Computed values

crystal; system; method; remark; result
corundum (alumina); C at the Al position (C_Al), total magnetization (μB): 1 for q = -2, 2 for q = -3; HISS; "one charge is never the lowest (negative U); the spin is unsure; such values missed their lab check"; "vertical photoluminescence energy for electron capture at charge -2 0.82 eV; vertical photoionisation energy for electron release from charge state -3 4.52 eV; photon energy of vertical emission on hole capture at charge -3, if radiative 4.92 eV; optical ionization energy (vertical) for hole detrapping from charge -2 8.63 eV"
baddeleyite-type hafnium oxide; N-N pair (N_O–N_O), at O sites with 4 Hf neighbors (average 2.20 Å) and 4 Hf neighbors (average 2.20 Å), spin moment 1 μB in the -1 charge state and 0 μB in the -2 charge state, with the -2 charge state in a metastable structure; HSE06; "one charge is never the lowest (negative U); the pair isn't bound at some charges; such energies were too low in their lab check"; "vertical photoluminescence energy for electron capture at charge -1 2.55 eV; vertical photoionisation energy for electron release from charge state -2 4.71 eV"